{"compound": "Eu3Al2P4", "space_group": "C2/c", "method": "r²SCAN+rVV10", "total magnetic moment per atom [μB per atom]": 2.33}
{"compound": "ScMoF6", "space_group": "P4/mbm", "method": "GGA-PBE", "total magnetic moment per atom [μB per atom]": 0.00}
{"compound": "Zr5Ir8Pt2Cu5", "space_group": "P4/m", "method": "r²SCAN", "total magnetic moment per atom [μB per atom]": 0.00}
{"compound": "Gd3TlN", "space_group": "Pm-3m", "method": "r²SCAN", "total magnetic moment per atom [μB per atom]": 4.39}
{"compound": "CsCuSe", "space_group": "P4/nmm", "method": "r²SCAN", "total magnetic moment per atom [μB per atom]": 0.00}
{"compound": "SrMgSe2", "space_group": "R-3m", "method": "r²SCANh", "total magnetic moment per atom [μB per atom]": 0.00}
{"compound": "Mn2CrSe3", "space_group": "P63/mcm", "method": "r²SCAN", "total magnetic moment per atom [μB per atom]": 0.67}
{"compound": "Tl4TbTe5", "space_group": "R-3m", "method": "r²SCAN", "remark": "4f moments left out", "total magnetic moment per atom [μB per atom]": 0.00}
{"compound": "Li2SiS3", "space_group": "P42/mnm", "method": "r²SCAN", "total magnetic moment per atom [μB per atom]": 0.00}
{"compound": "La3EuIr2Si6", "space_group": "P6/mmm", "method": "r²SCAN", "total magnetic moment per atom [μB per atom]": 0.00}
{"compound": "TlTaSe3", "space_group": "Cmc21", "method": "HSEsol", "total magnetic moment per atom [μB per atom]": 0.00}
{"compound": "gallium germanium telluride", "space_group": "R-3m", "method": "r²SCANh", "total magnetic moment per atom [μB per atom]": 0.00}
{"compound": "Fe2Ni2Pt", "space_group": "P4/m", "method": "GGA-PBE", "total magnetic moment per atom [μB per atom]": 1.47}
{"compound": "CdRu2O6", "space_group": "P42/mnm", "method": "r²SCAN", "total magnetic moment per atom [μB per atom]": 0.00}
{"compound": "MgAgP", "space_group": "Fddd", "method": "r²SCAN+rVV10", "total magnetic moment per atom [μB per atom]": 0.00}
{"compound": "MnZnAl", "space_group": "I4mm", "method": "r²SCAN", "total magnetic moment per atom [μB per atom]": 0.00}
{"compound": "Tc2FeSi", "space_group": "Fm-3m", "method": "r²SCAN", "total magnetic moment per atom [μB per atom]": 0.00}
{"compound": "T′-La2PdO4", "space_group": "I4/mmm", "method": "HSE06", "total magnetic moment per atom [μB per atom]": 0.00}
{"compound": "Na6(SO4)2ClF", "space_group": "Fm-3m", "method": "HSE06", "total magnetic moment per atom [μB per atom]": 0.00}
{"compound": "dysprosium(III) bromide", "space_group": "R-3", "method": "GGA-PBE", "remark": "4f moments left out", "total magnetic moment per atom [μB per atom]": 0.00}
{"compound": "NaV2O4", "space_group": "C2/m", "method": "r²SCAN", "remark": "the magnetic order is undecided", "total magnetic moment per atom [μB per atom]": 0.43}
{"compound": "CaMg2TeO6", "space_group": "R3", "method": "r²SCAN+rVV10", "total magnetic moment per atom [μB per atom]": 0.00}
{"compound": "K2PbO2F2", "space_group": "I4/mmm", "method": "r²SCAN+rVV10", "total magnetic moment per atom [μB per atom]": 0.00}
{"compound": "Mn3F8", "space_group": "P-1", "method": "r²SCAN+U", "total magnetic moment per atom [μB per atom]": 1.18}